Calculations on n-type carriers in CaGe3S4 (Cmcm) with r²SCAN + spin-orbit coupling (remark: The undoped crystal's own electrons and holes change the coefficient by 10 μV/K or more up to 10¹⁸ per cm³ at 900 K, and the second set's often at heavier doping and lower temperature too. Those values hang on the gap, and on giving electrons and holes the same relaxation time. r2SCAN usually makes a gap too narrow. HSE06 gives these bands a gap of 1.10 eV) yield a Seebeck coefficient at 300 K (doping 1e+18 per cm³) of -404 μV/K, a Seebeck coefficient at 300 K (doping 1e+19 per cm³) of -217 μV/K, a Seebeck coefficient at 300 K (doping 1e+20 per cm³) of -91 μV/K and a Seebeck coefficient at 300 K (doping 1e+21 per cm³) of -58 μV/K.
With DFT-PBEsol, we obtain for FeCu2Al7 (P4/mnc) a resistivity rise at 300 K of 0.39 % per K, a resistivity at 77 K of 4.1 μΩ cm, a resistivity of 8nm wire along best of three axes at 300 K of 61 μΩ cm, a current weighted mean free path at 300 K of 8.2 nm, a Drude lifetime at 300 K of 14 fs and an electronic thermal conductivity by Wiedemann Franz at 300 K of 21 W/(m K).